1. As₃In₄P in P-43m, no. 215: r2SCAN+rVV10 shear modulus 30 GPa, elastic modulus (E) 77 GPa
2. Mg3N2 in Ia-3: r2SCAN shear modulus 86 GPa, elastic modulus (E) 207 GPa
3. Zn5Se4S in R3m: r2SCAN shear modulus 31 GPa, elastic modulus (E) 81 GPa
4. CaO₄Sr in C2, no. 5: r2SCAN shear modulus 39 GPa, elastic modulus (E) 102 GPa
5. CaGe₂Rh₂ in I4/mmm, no. 139: r2SCAN shear modulus 63 GPa, elastic modulus (E) 160 GPa
6. Mn₂N₆Sr₅ in C2/c, no. 15: r2SCAN shear modulus 40 GPa, elastic modulus (E) 104 GPa
7. STeY₂ in R3m, no. 160: r2SCAN shear modulus 49 GPa, elastic modulus (E) 121 GPa
8. BCaNi₄ in P6/mmm, no. 191: r2SCAN shear modulus 67 GPa, elastic modulus (E) 174 GPa
9. B₂Ru₂Th in Fddd, no. 70: r2SCAN shear modulus 60 GPa, elastic modulus (E) 164 GPa
10. Ba5Bi2O2 in P4/mmm: r2SCAN+rVV10 shear modulus 17 GPa, elastic modulus (E) 46 GPa
11. Pt2Ag in P-3m1: r2SCAN shear modulus 60 GPa, elastic modulus (E) 164 GPa
12. BaSiF6 in R-3m: r2SCAN shear modulus 29 GPa, elastic modulus (E) 75 GPa
13. CsK2PrSb2O6 in P-3m1: r2SCAN+rVV10 shear modulus 21.5 GPa, elastic modulus (E) 54.2 GPa
14. CTiV in I-42d, no. 122: r2SCAN shear modulus 113 GPa, elastic modulus (E) 288 GPa
15. Nb₃P₂ in Pnma, no. 62: r2SCAN shear modulus 93 GPa, elastic modulus (E) 242 GPa
16. K2BaF4 in I41/amd: r2SCAN shear modulus 18 GPa, elastic modulus (E) 48 GPa
17. FeIn(BO3)2 in R-3: r2SCAN+U shear modulus 88 GPa, elastic modulus (E) 229 GPa
18. AlSiS in Cmcm: r2SCAN shear modulus 11 GPa, elastic modulus (E) 29 GPa
19. BiIIn₂Se₄ in Pnma, no. 62: r2SCAN+rVV10 shear modulus 14 GPa, elastic modulus (E) 35 GPa
20. Nb2Cr2C3 in P4/mmm: r2SCAN shear modulus 159 GPa, elastic modulus (E) 388 GPa
21. Al₂CuS₄ in Fd-3m, no. 227: r2SCAN shear modulus 35 GPa, elastic modulus (E) 94 GPa
22. B₂BeRh₅Sc₂ in P4/mbm, no. 127: r2SCAN shear modulus 98 GPa, elastic modulus (E) 254 GPa
23. CaZrMn4Si4 in P4/mmm: r2SCAN shear modulus 83 GPa, elastic modulus (E) 204 GPa
24. Pb₃SnTe₄ in P4/mmm, no. 123: r2SCAN+rVV10 shear modulus 28 GPa, elastic modulus (E) 70 GPa
25. ZnSiAsP in Cc: r2SCAN+rVV10 shear modulus 54 GPa, elastic modulus (E) 134 GPa
26. Ba2YCu4O8 in Cmmm: r2SCAN shear modulus 51 GPa, elastic modulus (E) 133 GPa
27. N₆TiZr₅ in C2/m, no. 12: r2SCAN shear modulus 159 GPa, elastic modulus (E) 398 GPa
28. Cu₂GaS₃ in Cc, no. 9: r2SCAN+rVV10 shear modulus 31 GPa, elastic modulus (E) 84 GPa